Calculations on the aqueous cleavage of the Sb-O bond of Sb(OH)2-OSb(OH)2 (a cluster model of the native oxide of a III-V compound of Sb) by HCl (1 M pre-complexed etchant, +3 explicit H2O, associative route) with ωB97M-V/C-PCM//B3LYP-D4 (remark: this method missed its lab check; in ωB97M-V/SMD it lies below a neighboring minimum, so is no barrier from that side) yield a first transition-state free energy with respect to infinitely separated reactants (antimony–chlorine bond formation and hydrogen transfer, 25 °C) of 3.4 kJ/mol.
With DFT-LDA, we obtain for Yb-doped antipolar orthorhombic Pbca Hf$_{0.5}$Zr$_{0.5}$O$_{2}$ with 12.5% Yb on the cation sites and 3.12% charge-compensating O vacancies on the O sites (stress-free, Hf$_{14}$Zr$_{14}$Yb$_{4}$O$_{62}$ SQS supercell, one configuration) (remark: not checked against measurements) a min(a$_{pc}$, b$_{pc}$, c$_{pc}$) of 5.008 angstrom, an intermediate edge length of the pseudocubic cell of 5.066 angstrom and a largest pseudocubic lattice parameter of 5.196 angstrom.
Calculations on an F atom (in F5W; bonded to W; F-W 1.84 Å) of reacted WF6 (split into F5W (on Hf and O) and F (on Hf)) on pristine ($\bar{1}$11) facet of m-HfO$_{2}$ (coverage 0.76 × 10¹⁴ cm⁻²) with r2SCAN+rVV10 (remark: other products may be lower) yield a z coordinate relative to the highest non-hydrogen atom of the slab without adsorbate of 2.9 angstrom.
With optB88-vdW//r2SCAN+rVV10, we obtain for the reaction O-H* + Ru(tmm)(CO)3 → O-Ru(CO)3(tmm·H)* (Ru(tmm)(CO)3 = tricarbonyl(trimethylenemethane)ruthenium) at a full inhibitor layer of (dimethylamino)trimethylsilane (bound by SiMe3(NMe2) + H* → SiC3H9* + C2H7N; 2.7 per nm²), less one molecule per cell, on OH-terminated a-WO$_{3}$ (4.1 OH/nm²) as a model for tungsten native oxide (slab cell with a surface area of 1.46 nm²) (remark: not checked against measurements; one patch of a glass that a learned potential made) a ΔE, separated reactants → adsorbed products of 0.98 eV.
With r2SCAN ΔSCF, we obtain for an O atom (of a hydroxyl; neighbours In at 2.14 Å (which has 6 O), In at 2.17 Å (6 O); H at 0.976 Å; 0.98 Å from the defect) at interstitial H (charge -1; as a hydroxyl; nearest metals In at 2.5 Å, In at 2.8 Å, In at 2.8 Å, In at 3.1 Å and In at 3.4 Å) in amorphous oxide of In and Zn in the atomic ratio 2:1 (remark: a learned potential made the glass; metals trap two of the electrons, and in HSE06 such forms are almost never as stable as charge +1; includes a lasting rearrangement of the glass; without the cell's charged background, about 0.2 eV higher per unit of positive charge) an O 1s core-level binding energy shift relative to the O average in the defect-free film of 0.71 eV.
Calculations on a Cl atom (bonded to Si of the surface) of reacted SiH3Cl (split into SiH3 (on Si) and Cl (on Si)) on bare (100)-oriented silicon surface with asymmetric dimers in a primitive (2×2) pattern (coverage 0.85 × 10¹⁴ cm⁻²) with PBEsol ΔSCF on r2SCAN+rVV10 geometries (remark: not checked against measurements; other products may be lower) yield an E$_{B}$(Cl 2p3/2) − E$_{B}$(Cl 2p3/2, Cl bonded to Si in SiH$_{3}$Cl gas) of -2.32 eV.
Calculations on the reaction PH2(tBu) → C4H10P* + H* (by P-H scission, with the H going to the surface's N, opening one of the surface's Si-N bonds; PH2(tBu) = (tert-butyl)phosphine) on amorphous Si$_{3}$N$_{4}$ with 4.3 NH$_{2}$ and 4.3 NH per 100 Å² of surface (A = 1.16 nm², P = 10 Pa) with transition-state theory on optB88-vdW//r2SCAN+rVV10 (remark: r2SCAN+rVV10 missed its lab check on sticking probabilities; its edge-sharing tetrahedra may be unusually reactive; one patch of a glass that a learned potential made; the slab has a lower form) yield an activation energy for reaction out of the adsorbed state from the Arrhenius equation at 250 °C of 1.81 eV, a log k (base 10, k in s⁻¹) for the surface reaction from the adsorbed state at 250 °C of -6.0, a log10 of the reverse rate constant in s⁻¹ at 250 °C of 4.1 and a log10 of the gross forward rate per site in s⁻¹ at 250 °C, not corrected for the reverse reaction of -12.8.
With r2SCAN+rVV10//rev-vdW-DF2, we obtain for the surface reaction AlH(CH$_{3}$)Cl_ads → AlH(CH$_{3}$)_ads + Cl_ads on Al$_{3}$Sc(111), Al/Sc termination (remark: this method puts whole depositions too far uphill) an energy change of the surface reaction, each species adsorbed on its own of -0.28 eV.